DFT results

Co2Ni4Cu [R-3m]; r2SCAN; compression modulus 211 GPa
W5Ge3 [I4/mcm]; r2SCAN; compression modulus 256 GPa
CaIn6Y [P4/mmm]; r2SCAN; compression modulus 51 GPa
Au2Ca5 [C2/c]; r2SCAN; compression modulus 31 GPa
Ge2Ta3 [P4/mbm]; PBEsol; compression modulus 207 GPa
AlCuFe [P4/nmm]; r2SCAN+rVV10; compression modulus 145 GPa
TbCrTeO6 [P-31c]; r2SCAN+U; compression modulus 164 GPa
IrTaZn [Cmcm]; r2SCAN; compression modulus 226 GPa
MgGa2GeN4 [I-42m]; LDA; compression modulus 185 GPa
Li2MgSi [P-43m]; r2SCAN; compression modulus 47 GPa
Mn(NO3)2 (manganese nitrate) [Pa-3]; r2SCAN+U; compression modulus 34 GPa
BaTeS3 [Pnma]; r2SCAN+rVV10; compression modulus 31 GPa